We ran rev-vdW-DF2 on CH3C(CH2)CH3 on the Al/Ru-terminated (110) surface of RuAl and found that its zero-point energy change on adsorption (ΔZPE) is -0.01 eV, its sum of net atomic Bader charges over the adsorbate is -0.44 e, its change in work function due to adsorption of one adsorbate per 1.01 nm² is -0.51 eV and its maximum harmonic vibrational wavenumber of the adsorbate is 2997 1/cm. When an ordered monolayer of the carboxylic acid C3H6O2 (R-COOH → RCOO* + ½ H2, R = ethyl) on clean NiAl(110) (grafting density 4.33 molecules/nm², 1 per simulation cell) is calculated with optB88-vdW on rev-vdW-DF2 geometries (remark: not checked against measurements), the reaction energy per molecule relative to the uncoated surface and gas-phase molecules (negative = favorable) is -1.85 eV. We ran r²SCAN ΔSCF on r²SCAN+rVV10 geometries on an Al atom (bonded to 3 Ru of the surface) of the adsorbed product of the step AlMe2* → AlMe* + Me* (earlier: AlMe3 monomer dissociates at its bond to Me) on bare Ru(0001) (coverage 0.99 per nm²) (remark: not checked against measurements; one Me had left the Al atom beforehand, which the equation doesn't show; the product may have lower forms) and found that its core-level Al 2p3/2 binding-energy shift (relative to Al bonded to 3 C in gaseous AlMe3, after adding the adsorbate-free surface's work function) is -2.36 eV, its initial-state part of the Al 2p3/2 shift (relative to Al bonded to 3 C in gaseous AlMe3, after adding the adsorbate-free surface's work function) is 1.74 eV and its final-state (screening) part of the Al 2p3/2 shift (relative to Al bonded to 3 C in gaseous AlMe3, after adding the adsorbate-free surface's work function) is -4.10 eV. When MgZnO2 in space group Pmc2₁ with 3.12% Si substitution on the Zn sublattice, 6.6×10²⁰ cm⁻³ (ordered alloy, periodically repeated neutral dopants, lattice constants fixed at the undoped r2SCAN values, no SOC) is calculated with LAK on r²SCAN geometries (remark: not checked against measurements), the Fermi energy measured from the bottom of the conduction band is 1.086 eV. When ferroelectric orthorhombic (Pca2_1) Hf0.5Zr0.5O2(001) sandwiched between short-circuited Si-terminated CoSi2(001) electrodes (8 cation planes thick, ordered alloy, fluorite-type CoSi2 strained to fit the film, abrupt single-domain model, polarization counted from cubic fluorite, with 1/2 O added for each outermost cation at its top interface, at the top electrode) is calculated with PBEsol on r²SCAN+rVV10 geometries (remark: the same calculation in r2SCAN+rVV10 missed its lab check; the electrode is strained by up to 5.1%; includes any change in the interface's bonding), the electron barrier change ΔΦ_n upon polarization switching (away from the electrode minus toward it) is 1.32 eV. When a C atom (in C2H6Al; bonded to 3 H and Al; one of 2 alike) of the adsorbed product of the step O-H* + AlMe3 → O-AlMe2* + CH4 on α-quartz SiO2(10-10) with 7.6 vicinal silanols per nm² (adsorbate coverage of 0.76 per nm²) is calculated with HSE06 ΔSCF on r²SCAN+rVV10 geometries (remark: not checked against measurements; the product may have lower forms), the ΔE_B(C 1s) relative to gaseous Me3Al (reference C bound to 3 H and Al) is -0.87 eV. When an H atom (neighbours Ga at 1.60 Å (which has 4 O), Zn at 2.09 Å (4 O); nearest O at 2.38 and 2.47 Å) at interstitial H (charge -1; as H on metal; nearest metals Ga at 1.6 Å, Zn at 2.1 Å, In at 2.8 Å, Zn at 3.0 Å and Zn at 3.2 Å) in amorphous In-Ga-Zn oxide (In:Ga:Zn = 1:2:1) is calculated with HSE06 on r²SCAN geometries (remark: such values missed their lab check, which had only other elements; a learned potential made the glass; usually not the lowest form at this charge), the quadrupolar coupling C_Q(²H) is 0.064 MHz and the η_Q is 0.28. We ran HSE06 on HSE06+D3(BJ) geometries on an O atom (bonded to 3 Hf at 2.02 to 2.07 Å; 5.0 Å from the defect's centre; 4.8 Å into the amorphous HfO2 from the other interface) at an O vacancy (charge 0; 4.2 Å into the amorphous HfO2 from the interface) in a stack of a-HfO2-coated WS2 monolayer (remark: one small model of the interface) and found that its net charge on O from ground-state IAO population analysis is -0.74 e. When a pair made of a Ga-on-Al substitution and a N-site vacancy (Ga(Al)–V(N)) in AlN (charge 0, spin 1/2, about C1 symmetry, nucleus: Al with 3 N at 1.89 to 1.91 Å, 2.96 Å from the atom with the most spin) is calculated with HSE06, the quadrupole coupling constant C_Q(²⁷Al) is 10.2 MHz, the quadrupolar asymmetry parameter η_Q is 0.25, the Voronoi spin population of the atom is 0.083 electrons, the s-projected spin magnetization within the atom's PAW sphere is -0.003 electrons, the net p-electron spin within the atom's projector augmented-wave sphere is 0.004 electrons and the d-orbital spin population in the atom's PAW sphere is 0.012 electrons. When a short-circuited Mo(110)/Hf0.5Zr0.5O2(001)/Mo(110) capacitor with a polar Pca2_1 film (8 cation planes thick, ordered alloy, bcc Mo strained to fit the film, abrupt single-domain model, polarization counted from cubic fluorite, with Ta in place of the metal of the electrode's first plane at its top interface, at the bottom electrode) is calculated with LDA on r²SCAN+rVV10 geometries (remark: the same calculation in r2SCAN+rVV10 missed its lab check; includes any change in the interface's bonding), the electron barrier change ΔΦ_n upon polarization switching (away from the electrode minus toward it) is 0.05 eV. We ran TASK on r²SCAN+rVV10 geometries on a polar orthorhombic Hf0.5Zr0.5O2(111) thin film (space group Pca2_1) with iridium (111) top and bottom electrodes shorted together (6 cation planes thick, ordered alloy, fcc Ir strained to fit the film, abrupt single-domain model, polarization counted from cubic fluorite, with 1/2 O removed and 1/2 F added for each outermost cation at its top interface, polarized away from the top interface) (remark: not checked against measurements) and found that its change in electron barrier height at the top interface relative to the stoichiometric interface is -0.36 eV. When gaseous CoCp(CO)(py) (name: carbonyl(cyclopentadienyl)(pyridine)cobalt) is calculated with ωB97M-V without VV10//ωB97X-D3(BJ) (remark: not checked against measurements; a ground state's spin is unsure), the mean static electronic polarizability volume α′ is 24.0 Å3. When Mg on Hf's site next to Sr on Hf's site in HfZrO4 in Pc (polar orthorhombic phase, Hf and Zr in alternate (001) planes, charge -1, spin 1/2, about C1 symmetry) is calculated with PBEsol on HSE06 geometries (remark: this charge is never the stable one), the summed spin population Σρ(Hf) is 0.00 electrons, the summed spin population Σρ(Mg) is 0.00 electrons, the summed spin population Σρ(O) is 1.00 electrons, the summed spin population Σρ(Sr) is 0.01 electrons and the summed spin population Σρ(Zr) is -0.01 electrons. When a pair made of a Ga-on-Mg substitution and a Na-on-Mg substitution (Ga(Mg)–Na(Mg)) in MgO (charge -1, spin 1/2, about C2v symmetry, nucleus: O with 4 Mg at 2.02 to 2.12 Å, 1 Ga at 2.09 Å and 1 Na at 2.23 Å, 2.09 Å from the atom with the most spin, mean of 2 alike) is calculated with HSE06 (remark: this charge is never the stable one), the oxygen-17 hyperfine interaction tensor eigenvalue closest to zero is -103 MHz, the principal component of A(¹⁷O) with the second-largest magnitude is -103 MHz, the ¹⁷O principal hyperfine coupling constant (largest in magnitude) is -136 MHz and the core contribution to the ¹⁷O Fermi contact term is 6.77 MHz. When gaseous BF2Br (name: bromodifluoroborane) is calculated with binary-encounter-Bethe (BEB) theory on G0W0 levels//ωB97X-D3(BJ) (remark: not checked against measurements), the electron energy E_max at peak ionization cross section is 86 eV. We ran HSE06-D3(BJ)//r²SCAN+rVV10 on the etch step (*Si)(*SiH)2SiBr + HBr(g) → (*SiH)2SiBr2 + *SiH (HBr breaking the Si-Si back bond) on Si(110) with a monolayer of H (one on each outermost Si atom) (1.25 nm² supercell) (remark: not checked against measurements) and found that its binding energy of the reactant to the surface (negative if bound) is -0.27 eV and its reaction energy from separated reactants to product is -0.38 eV.